Calculated properties

Compound; Method; Remark; Result
TiI₃* dissociation to TiI₂* + I* on the Ti₅Si₃(0001) surface exposing both Si and Ti; rev-vdW-DF2; the saddle is mainly another motion than the bond's breaking; "Ti-I distance in the transition state (breaking bond) 2.93 Å; magnitude of the transition state's imaginary frequency (rigid slab) 10 cm-1; net Bader charge on the adsorbate in the transition state -0.43 e; zero-point correction to the forward barrier 0.00 eV"
TiI4* → TiI3* + I* on the Si/Ti-terminated C54-TiSi2(131) surface (lattice parameters a < b < c); rev-vdW-DF2; "the saddle has no imaginary mode on a rigid slab; it probably has a faster way to split"; "Ti-I distance in the transition state (breaking bond) 3.20 Å; net Bader charge on the adsorbate in the transition state -0.64 e; zero-point correction to the forward barrier -0.01 eV"
TiI₃* dissociation to TiI₂* + I* on the TiN(100) surface exposing both N and Ti; rev-vdW-DF2; the saddle has no imaginary mode on a rigid slab; "Ti-I distance in the transition state (breaking bond) 4.42 Å; net Bader charge on the adsorbate in the transition state -0.49 e; zero-point correction to the forward barrier -0.01 eV"